Computed values

At the GGA-PBEsol level, Mg2Au4AlGa (space group No. 164) (superlattice with a 1 + 1 repeat) shows a ΔEf of -0.51 eV per atom.